When Hf<sub>2</sub>PPd<sub>8</sub> (Immm, orthorhombic) is calculated with r2SCAN, the reflectivity at 450 nm is 50 %, the reflectivity at 550 nm is 48 %, the reflectivity at 633 nm is 45 % and the reflectivity at 650 nm is 45 %. We ran r²SCAN+rVV10 on AlBaPd (P4/nmm, tetragonal) and found that its reflectivity at 450 nm is 52 %, its reflectivity at 550 nm is 63 %, its reflectivity at 633 nm is 68 % and its reflectivity at 650 nm is 68 %. We ran r2SCAN on BBiPd<sub>4</sub> (C2/c, monoclinic) and found that its reflectivity at 450 nm is 50 %, its reflectivity at 550 nm is 57 %, its reflectivity at 633 nm is 59 % and its reflectivity at 650 nm is 59 %. When Ni<sub>3</sub>Pt (Pmmm, orthorhombic) is calculated with r2SCAN, the reflectivity at 450 nm is 68 %, the reflectivity at 550 nm is 68 %, the reflectivity at 633 nm is 71 % and the reflectivity at 650 nm is 71 %.